Computed values

Si0.5Ge0.5(100)-(2×1), with one H on each dimer atom, surface Ge atom (bonded to H, 2 Si and Ge; level with the surface's top heavy atom; one of 2 alike) / r²SCAN+rVV10 (remark: one random arrangement of the alloy) / bond length Ge-H: 1.54 Å / shortest bond length Ge-Si: 2.40 Å / longest bond length Ge-Si: 2.46 Å / bond length Ge-Ge: 2.44 Å
clean (100) surface of germanium with p(2×2) ordering of buckled dimers, surface Ge atom (bonded to H and 3 Ge; 0.4 Å below the adsorbate-free surface's top heavy atom) beside reacted trisilylamine (split into H8NSi3 (on Ge) and H (on Ge)), coverage 0.78 per nm² / r²SCAN+rVV10 (remark: other products may be lower) / bond length Ge-H: 1.54 Å / shortest bond length Ge-Ge: 2.46 Å / longest bond length Ge-Ge: 2.51 Å